Simulation summary

According to r2SCAN meta-GGA, an In atom (neighbours O at 2.06, 2.08, 2.14, 2.19 and 2.23 Å; nearest metal Zn at 3.06 Å; 5.03 Å from the defect) at interstitial H (charge 0; as H on metal; nearest metals Zn at 1.7 Å, Zn at 1.7 Å, Zn at 2.6 Å, Zn at 2.7 Å and Zn at 3.0 Å) in InGaZnO4 quenched into the amorphous state at 270 K ps⁻¹ (remark: a learned potential made the glass; this form is never the stable one in HSE06) has a spin-up minus spin-down s-electron count in the atomic PAW sphere of -0.001 electrons, a p-projected spin density integrated over the atomic PAW sphere of 0.000 electrons and a d spin density integrated over the atom's PAW sphere of 0.001 electrons.